With HSE06, we obtain for bismuth titanate (Cc) a calculated band-gap energy of 3.79 eV. In experiments on Bi4Ti3O12 (phase not stated), the band gap is 2.9 eV (photocatalyst sample).
Calculations on the (100) surface of TiSnO4 (Cmmm) (slab: large) with the study of adsorption in HSE06 (starting from r2SCAN's structures) yield a CO adsorption energy (HSE06) of -0.58 eV.
With r2SCAN, we obtain for Sr4Pd3Ge (Pmm2) a shear elastic modulus of 15 GPa and a Young's modulus of 39 GPa.
With derived from a search for surface states (r2SCAN), we obtain for CaBe2N2 (I4/mcm) a semi-local surface gap normalised to the bulk value, Eg,surf/Eg,bulk of 38 %.